First-principles data

| compound | symmetry | case | method | remark | γ_surf [J m⁻²] |
|---|---|---|---|---|---|
| AgCu9 | Pmmm | (110) surface, 8.3 Å film | DFT-HSE06 | doubtful: it includes the strain energy of another functional's geometry | 1.19 |
| (100)-oriented MgNiO3 surface | Pnma | 10.2 Å film | SevenNet-0 (machine-learned potential) | - | 0.84 |
| Ti2Rh | Cmcm | (001) surface, 4.3 Å film | r2SCAN+D3(BJ)-ATM | doubtful: it includes the strain energy of another functional's geometry | 2.20 |
| (110)-oriented ordered MgSe0.5Te0.5 surface | I-42d | 8.8 Å film | r2SCAN+D4 | - | 0.51 |
| HfO2 | Pmn21 | (100) surface, 6.8 Å film | DFT-r2SCAN | - | 1.78 |
| MgF2 | Pbcn | (010) surface, 5.6 Å film | DFT-PBEsol | - | 0.75 |
| (110)-oriented HfP2Sc surface | I4_1/amd | 7.4 Å film | DFT-PBEsol | - | 1.79 |
| (001)-oriented BeBr3Tl surface | C2/m | 16.3 Å film | DFT-PBEsol | - | 0.03 |
| (110)-oriented MgPdPtZr surface | F-43m | 13.7 Å film | rMS-RPBEl | doubtful: it includes the strain energy of another functional's geometry | 1.37 |
| Mn3Co | I4/mmm | (100) surface, 6.9 Å film | MACE-MPA-0 (machine-learned potential) | - | 2.50 |
| (110)-oriented Al4CaPt surface | Cmcm | 4.0 Å film | HISS | doubtful: it includes the strain energy of another functional's geometry | 1.34 |
| (10-10)-oriented In2Rh surface | P-62m | 6.4 Å film | HISS | doubtful: it includes the strain energy of another functional's geometry | 1.18 |
| (110)-oriented C2Mg surface | P4_2/mnm | 8.3 Å film | DFT-PBEsol | - | 0.81 |
| (11-20)-oriented CuIn2NiPd surface | P3m1 | 8.6 Å film | TM | doubtful: it includes the strain energy of another functional's geometry | 1.35 |
| (100)-oriented CuNb3Ru4 surface | I4/mmm | 4.4 Å film | HISS | doubtful: it includes the strain energy of another functional's geometry | 2.73 |
| (101)-oriented AlAuS2 surface | P4_2/m | 4.2 Å film | WC | doubtful: it includes the strain energy of another functional's geometry | 0.47 |
| (001)-oriented Ga5Rh2 surface | C2/c | 7.1 Å film | DFT-r2SCAN | doubtful: it includes the strain energy of another functional's geometry | 0.99 |
| (010)-oriented As3BiSe6 surface | P2_1/m | 5.7 Å film | DFT-r2SCAN | doubtful: it includes the strain energy of another functional's geometry | 0.31 |
| (101)-oriented In2ScY2 surface | P4/mbm | 7.6 Å film | DFT-PBEsol | - | 1.31 |
| (11-20)-oriented GaN2Y surface | P3m1 | 5.3 Å film | PET-OMAD-S (machine-learned potential) | - | 1.02 |
| (11-20)-oriented O6PtSrW surface | P312 | 7.9 Å film | PET-OMAD-S (machine-learned potential) | - | 1.14 |
| (110)-oriented MnRuTa2 surface | P4/mmm | 8.7 Å film | optPBE-vdW | doubtful: it includes the strain energy of another functional's geometry | 2.45 |
| (100)-oriented Al2CaSe4 surface | I422 | 14.9 Å film | DFT-HSE06 | - | 0.13 |
| (110)-oriented N5Zr6 surface | C2/m | 4.6 Å film | DFT-PBEsol | - | 2.39 |
| (001)-oriented ordered In0.6Ga0.4Te surface | I4/mmm | 15.0 Å film | DFT-HSE06 | doubtful: it includes the strain energy of another functional's geometry | 0.23 |
| (001)-oriented Ag6Au2Mn surface | C2/m | 12.1 Å film | PET-OMat-S (machine-learned potential) | - | 0.78 |
| (100)-oriented Ag2Au2Sr surface | I4/mmm | 8.3 Å film | vdW-DF3-opt2 | doubtful: it includes the strain energy of another functional's geometry | 0.99 |
| (11-20)-oriented trigonal F6Li2Zr surface | - | 5.0 Å film | SevenNet-0 (machine-learned potential) | - | 0.43 |
| (110)-oriented Ag2AlCu3 surface | P2/m | 9.4 Å film | DFT-r2SCAN | - | 1.24 |
| (100)-oriented CoGe2Ti surface | P4/nmm | 5.5 Å film | DFT-PBEsol | - | 2.02 |
| (100)-oriented AlCu2Pt surface | I-4m2 | 3.7 Å film | r2SCAN+SOC | doubtful: it includes the strain energy of another functional's geometry | 1.78 |
| (100)-oriented BeP2Sr2 surface | Cmc2_1 | 7.9 Å film | DFT-PBEsol | - | 1.00 |